DFT results

| crystal | space group | theory | result |
|---|---|---|---|
| Sc2PbSe4 | Pnma | r²SCAN+rVV10 shifted to the HSE06 gap | zero-frequency electronic refractive index 3.03; ε∞ 9.21; n at 589 nm 3.45; birefringence in the long-wavelength limit 0.050; birefringence (λ = 589 nm) 0.077; energy at which direct absorption first reaches 1 per micrometre 2.52 eV |
| Ga3Ni12Mn | P4/mmm | r2SCAN | manganese 3d density of states at the Fermi energy per eV per manganese atom 0.35; nickel 3d density of states at the Fermi energy per eV per nickel atom 0.55; gallium 4s density of states at the Fermi energy per eV per gallium atom 0.098; gallium 4p density of states at the Fermi energy per eV per gallium atom 0.16 |